Relaxed structures from a DFT study of CH3 adsorbed on Ru(0001) precovered with 5.9 Cl per nm²

They can include metastable forms and reference structures, such as a clean host or a free molecule. Learned potentials proposed many of the starting structures, and made any amorphous part.

A slab (CCl6H3Ru64), relaxed in rev-vdW-DF2 with the first 32 atoms held:
74
Lattice="10.8425 0 0 -5.4212 9.3898 0 0 0 22.5" pbc="T T F"
Ru 0 1.565 6
Ru 2.711 1.565 6
Ru 5.421 1.565 6
Ru 8.132 1.565 6
Ru -1.355 3.912 6
Ru 1.355 3.912 6
Ru 4.066 3.912 6
Ru 6.777 3.912 6
Ru -2.711 6.26 6
Ru 0 6.26 6
Ru 2.711 6.26 6
Ru 5.421 6.26 6
Ru -4.066 8.607 6
Ru -1.355 8.607 6
Ru 1.355 8.607 6
Ru 4.066 8.607 6
Ru 1.355 0.783 8.138
Ru 4.066 0.783 8.138
Ru 6.777 0.783 8.138
Ru 9.487 0.783 8.138
Ru 0 3.13 8.138
Ru 2.711 3.13 8.138
Ru 5.421 3.13 8.138
Ru 8.132 3.13 8.138
Ru -1.355 5.477 8.138
Ru 1.355 5.477 8.138
Ru 4.066 5.477 8.138
Ru 6.777 5.477 8.138
Ru -2.711 7.825 8.138
Ru 0 7.825 8.138
Ru 2.711 7.825 8.138
Ru 5.421 7.825 8.138
Ru 8.139 1.55 10.267
Ru 0.002 1.563 10.266
Ru 2.717 1.562 10.269
Ru 5.424 1.566 10.266
Ru -1.344 3.923 10.274
Ru 1.351 3.904 10.268
Ru 4.067 3.907 10.265
Ru 6.778 3.921 10.268
Ru -2.697 6.244 10.273
Ru -0.01 6.258 10.271
Ru 2.725 6.265 10.271
Ru 5.427 6.258 10.269
Ru -4.073 8.61 10.27
Ru -1.342 8.601 10.265
Ru 1.359 8.602 10.268
Ru 4.07 8.605 10.282
Ru 1.375 0.783 12.329
Ru 4.056 0.772 12.314
Ru 6.771 0.801 12.319
Ru 9.516 0.793 12.33
Ru -0.014 3.092 12.335
Ru 2.714 3.145 12.316
Ru 5.438 3.121 12.318
Ru 8.113 3.137 12.3
Ru 1.357 5.45 12.302
Ru 4.057 5.458 12.323
Ru 6.756 5.51 12.339
Ru -2.684 7.837 12.298
Ru 0.039 7.83 12.338
Ru 2.688 7.843 12.335
Ru 5.419 7.79 12.331
Ru -1.354 5.475 12.368
Cl 2.823 0.014 14.278
Cl 6.711 2.428 14.277
Cl 2.672 4.589 14.278
Cl -0.535 1.855 14.378
Cl 5.96 6.585 14.383
Cl 1.366 7.957 14.384
C -1.365 5.467 14.504
H -2.165 4.804 14.865
H -0.397 5.103 14.876
H -1.54 6.488 14.874

A slab (CCl6H3Ru64), relaxed in rev-vdW-DF2 with the first 32 atoms held:
74
Lattice="10.8425 0 0 -5.4212 9.3898 0 0 0 22.5" pbc="T T F"
Ru 0 1.565 6
Ru 2.711 1.565 6
Ru 5.421 1.565 6
Ru 8.132 1.565 6
Ru -1.355 3.912 6
Ru 1.355 3.912 6
Ru 4.066 3.912 6
Ru 6.777 3.912 6
Ru -2.711 6.26 6
Ru 0 6.26 6
Ru 2.711 6.26 6
Ru 5.421 6.26 6
Ru -4.066 8.607 6
Ru -1.355 8.607 6
Ru 1.355 8.607 6
Ru 4.066 8.607 6
Ru 1.355 0.783 8.138
Ru 4.066 0.783 8.138
Ru 6.777 0.783 8.138
Ru 9.487 0.783 8.138
Ru 0 3.13 8.138
Ru 2.711 3.13 8.138
Ru 5.421 3.13 8.138
Ru 8.132 3.13 8.138
Ru -1.355 5.477 8.138
Ru 1.355 5.477 8.138
Ru 4.066 5.477 8.138
Ru 6.777 5.477 8.138
Ru -2.711 7.825 8.138
Ru 0 7.825 8.138
Ru 2.711 7.825 8.138
Ru 5.421 7.825 8.138
Ru 0.006 1.561 10.269
Ru 2.723 1.556 10.265
Ru 5.417 1.575 10.272
Ru 8.137 1.573 10.268
Ru -1.352 3.911 10.266
Ru 1.349 3.917 10.27
Ru 4.086 3.909 10.273
Ru 6.773 3.898 10.274
Ru -2.694 6.261 10.268
Ru 0.004 6.258 10.282
Ru 2.715 6.256 10.269
Ru 5.414 6.254 10.268
Ru -4.066 8.604 10.266
Ru -1.349 8.607 10.268
Ru 1.358 8.593 10.271
Ru 4.071 8.609 10.265
Ru 4.082 0.745 12.338
Ru 1.36 0.797 12.315
Ru 6.801 0.795 12.302
Ru 9.477 0.772 12.316
Ru 0.009 3.113 12.329
Ru 2.714 3.101 12.298
Ru 8.158 3.162 12.336
Ru -1.35 5.447 12.33
Ru 1.384 5.497 12.332
Ru 4.027 5.478 12.339
Ru 6.76 5.49 12.3
Ru -2.729 7.82 12.32
Ru -0.028 7.836 12.335
Ru 2.723 7.842 12.323
Ru 5.437 7.816 12.318
Ru 5.424 3.13 12.368
Cl 8.209 0.084 14.279
Cl 1.402 2.241 14.278
Cl 6.678 7.061 14.276
Cl -1.866 4.226 14.377
Cl 2.7 5.63 14.383
Cl -0.777 8.928 14.384
C 5.426 3.137 14.505
H 6.216 2.467 14.873
H 4.451 2.787 14.875
H 5.611 4.156 14.874

A slab (CCl6H3Ru64), relaxed in rev-vdW-DF2 with the first 32 atoms held:
74
Lattice="10.8425 0 0 -5.4212 9.3898 0 0 0 22.5" pbc="T T F"
Ru 0 1.565 6
Ru 2.711 1.565 6
Ru 5.421 1.565 6
Ru 8.132 1.565 6
Ru -1.355 3.912 6
Ru 1.355 3.912 6
Ru 4.066 3.912 6
Ru 6.777 3.912 6
Ru -2.711 6.26 6
Ru 0 6.26 6
Ru 2.711 6.26 6
Ru 5.421 6.26 6
Ru -4.066 8.607 6
Ru -1.355 8.607 6
Ru 1.355 8.607 6
Ru 4.066 8.607 6
Ru 1.355 0.783 8.138
Ru 4.066 0.783 8.138
Ru 6.777 0.783 8.138
Ru 9.487 0.783 8.138
Ru 0 3.13 8.138
Ru 2.711 3.13 8.138
Ru 5.421 3.13 8.138
Ru 8.132 3.13 8.138
Ru -1.355 5.477 8.138
Ru 1.355 5.477 8.138
Ru 4.066 5.477 8.138
Ru 6.777 5.477 8.138
Ru -2.711 7.825 8.138
Ru 0 7.825 8.138
Ru 2.711 7.825 8.138
Ru 5.421 7.825 8.138
Ru 8.139 1.55 10.267
Ru 0.003 1.563 10.266
Ru 2.717 1.561 10.269
Ru 5.423 1.566 10.266
Ru -1.344 3.923 10.274
Ru 1.351 3.904 10.268
Ru 4.067 3.907 10.265
Ru 6.778 3.921 10.268
Ru -2.697 6.244 10.273
Ru -0.011 6.258 10.272
Ru 2.725 6.265 10.271
Ru 5.427 6.258 10.269
Ru -4.073 8.61 10.27
Ru -1.342 8.601 10.265
Ru 1.359 8.602 10.268
Ru 4.07 8.605 10.282
Ru 1.375 0.783 12.329
Ru 4.056 0.771 12.315
Ru 6.771 0.801 12.319
Ru 9.516 0.793 12.331
Ru -0.014 3.092 12.336
Ru 2.714 3.144 12.316
Ru 5.437 3.121 12.318
Ru 8.113 3.138 12.3
Ru 1.357 5.45 12.302
Ru 4.057 5.457 12.323
Ru 6.757 5.51 12.338
Ru -2.684 7.836 12.298
Ru 0.04 7.83 12.338
Ru 2.687 7.843 12.335
Ru 5.419 7.79 12.332
Ru -1.354 5.475 12.368
Cl 2.825 0.014 14.278
Cl 6.71 2.422 14.276
Cl 2.677 4.585 14.279
Cl -0.531 1.854 14.378
Cl 5.963 6.584 14.383
Cl 1.366 7.942 14.384
C -1.361 5.47 14.504
H -2.153 4.801 14.87
H -0.385 5.118 14.87
H -1.543 6.49 14.87

A slab (CCl6H3Ru64), relaxed in rev-vdW-DF2 with the first 32 atoms held:
74
Lattice="10.8425 0 0 -5.4212 9.3898 0 0 0 22.5" pbc="T T F"
Ru 0 1.565 6
Ru 2.711 1.565 6
Ru 5.421 1.565 6
Ru 8.132 1.565 6
Ru -1.355 3.912 6
Ru 1.355 3.912 6
Ru 4.066 3.912 6
Ru 6.777 3.912 6
Ru -2.711 6.26 6
Ru 0 6.26 6
Ru 2.711 6.26 6
Ru 5.421 6.26 6
Ru -4.066 8.607 6
Ru -1.355 8.607 6
Ru 1.355 8.607 6
Ru 4.066 8.607 6
Ru 1.355 0.783 8.138
Ru 4.066 0.783 8.138
Ru 6.777 0.783 8.138
Ru 9.487 0.783 8.138
Ru 0 3.13 8.138
Ru 2.711 3.13 8.138
Ru 5.421 3.13 8.138
Ru 8.132 3.13 8.138
Ru -1.355 5.477 8.138
Ru 1.355 5.477 8.138
Ru 4.066 5.477 8.138
Ru 6.777 5.477 8.138
Ru -2.711 7.825 8.138
Ru 0 7.825 8.138
Ru 2.711 7.825 8.138
Ru 5.421 7.825 8.138
Ru 0.004 1.551 10.257
Ru 2.701 1.553 10.292
Ru 5.423 1.557 10.264
Ru 8.139 1.562 10.257
Ru -1.349 3.906 10.265
Ru 1.361 3.881 10.269
Ru 4.069 3.913 10.262
Ru 6.78 3.915 10.26
Ru -2.708 6.252 10.265
Ru -0.008 6.264 10.268
Ru 2.728 6.264 10.275
Ru 5.427 6.254 10.28
Ru -4.056 8.62 10.294
Ru -1.353 8.605 10.283
Ru 1.359 8.599 10.264
Ru 4.069 8.602 10.274
Ru 4.043 0.774 12.337
Ru 6.787 0.797 12.304
Ru 9.505 0.775 12.308
Ru 0 3.138 12.321
Ru 5.444 3.125 12.309
Ru 8.121 3.111 12.307
Ru 2.752 3.163 12.33
Ru -1.338 5.442 12.32
Ru 1.345 5.459 12.278
Ru 4.066 5.454 12.333
Ru 6.801 5.492 12.326
Ru -2.702 7.761 12.331
Ru 0.03 7.839 12.332
Ru 2.672 7.83 12.335
Ru 5.396 7.832 12.326
Ru 1.416 0.773 12.483
C 2.793 0.766 14.24
Cl 10.577 0.011 14.306
H 3.94 0.861 14.3
Cl 6.834 2.376 14.269
Cl -0.134 4.563 14.289
Cl 3.435 4.354 14.393
Cl -3.435 6.583 14.395
Cl 1.359 7.818 14.385
H 2.447 1.65 14.794
H -2.847 9.239 14.801

A slab (CCl6H3Ru64), relaxed in rev-vdW-DF2 with the first 32 atoms held:
74
Lattice="10.8425 0 0 -5.4212 9.3898 0 0 0 22.5" pbc="T T F"
Ru 0 1.565 6
Ru 2.711 1.565 6
Ru 5.421 1.565 6
Ru 8.132 1.565 6
Ru -1.355 3.912 6
Ru 1.355 3.912 6
Ru 4.066 3.912 6
Ru 6.777 3.912 6
Ru -2.711 6.26 6
Ru 0 6.26 6
Ru 2.711 6.26 6
Ru 5.421 6.26 6
Ru -4.066 8.607 6
Ru -1.355 8.607 6
Ru 1.355 8.607 6
Ru 4.066 8.607 6
Ru 1.355 0.783 8.138
Ru 4.066 0.783 8.138
Ru 6.777 0.783 8.138
Ru 9.487 0.783 8.138
Ru 0 3.13 8.138
Ru 2.711 3.13 8.138
Ru 5.421 3.13 8.138
Ru 8.132 3.13 8.138
Ru -1.355 5.477 8.138
Ru 1.355 5.477 8.138
Ru 4.066 5.477 8.138
Ru 6.777 5.477 8.138
Ru -2.711 7.825 8.138
Ru 0 7.825 8.138
Ru 2.711 7.825 8.138
Ru 5.421 7.825 8.138
Ru 0.017 1.558 10.283
Ru 2.71 1.558 10.282
Ru 5.415 1.567 10.274
Ru 8.146 1.568 10.271
Ru -1.35 3.917 10.268
Ru 1.357 3.9 10.267
Ru 4.072 3.913 10.264
Ru 6.778 3.912 10.26
Ru -2.697 6.253 10.262
Ru 0 6.26 10.282
Ru 2.715 6.261 10.274
Ru 5.421 6.254 10.261
Ru -4.062 8.62 10.257
Ru -1.346 8.606 10.269
Ru 1.359 8.591 10.28
Ru 4.068 8.606 10.263
Ru 4.066 0.748 12.338
Ru 6.78 0.788 12.293
Ru 9.491 0.751 12.328
Ru -0.033 3.144 12.334
Ru 2.728 3.147 12.32
Ru 5.446 3.137 12.32
Ru 8.102 3.141 12.315
Ru -1.342 5.451 12.339
Ru 1.382 5.48 12.315
Ru 4.061 5.464 12.32
Ru 6.777 5.498 12.307
Ru -2.726 7.813 12.308
Ru -0.02 7.845 12.341
Ru 5.442 7.815 12.312
Ru 2.738 7.85 12.333
Ru 1.36 0.816 12.372
Cl 6.734 2.696 14.32
Cl 2.842 4.694 14.279
Cl 6.76 6.985 14.259
Cl -0.648 4.359 14.388
Cl -0.583 9.021 14.382
Cl 3.205 9.075 14.367
C 1.342 1.031 14.502
H 1.404 2.075 14.838
H 2.206 0.476 14.892
H 0.412 0.587 14.883
